Computed values

Within DFT (r2SCAN), Nb3Mo in Fm-3m is found to have a total magnetic moment per atom of 0.00 Bohr magnetons per atom.

Ta3W4B2 in Cmmm was studied in DFT (r2SCAN), where its total magnetic moment per atom equals 0.00 Bohr magnetons per atom.

Within DFT (r2SCAN), BOF in Pca21 is found to have a total magnetic moment per atom of 0.00 Bohr magnetons per atom.

Within DFT (r2SCAN), the calcium samarium tantalum oxide Ca2SmTaO6 in P21 (remark: 4f moments left out) is found to have a total magnetic moment per atom of 0.00 Bohr magnetons per atom.

the strontium erbium nickel hydride SrErNiH5 in P21/m was studied in DFT (r2SCAN) (remark: 4f moments left out), where its total magnetic moment per atom equals 0.00 Bohr magnetons per atom.

Within DFT (r2SCAN), ordered Hf0.25Zr0.75Cu in P4mm is found to have a total magnetic moment per atom of 0.00 Bohr magnetons per atom.

Hg2GeSe4 in Fddd was studied in r2SCAN+rVV10, where its total magnetic moment per atom equals 0.00 Bohr magnetons per atom.

Si3C4 in Pna21 was studied in DFT (r2SCAN), where its total magnetic moment per atom equals 0.00 Bohr magnetons per atom.

Within DFT (r2SCAN), Pd5Au7 in Immm is found to have a total magnetic moment per atom of 0.00 Bohr magnetons per atom.

the magnesium titanium sulfide Mg2TiS4 in Imma was studied in rev-vdW-DF2, where its total magnetic moment per atom equals 0.00 Bohr magnetons per atom.

Within DFT (r2SCAN), the hafnium bismuth sulfide Hf2BiS in P63/mmc is found to have a total magnetic moment per atom of 0.00 Bohr magnetons per atom.

Within r2SCANh, KHI2 in Pmmn is found to have a total magnetic moment per atom of 0.00 Bohr magnetons per atom.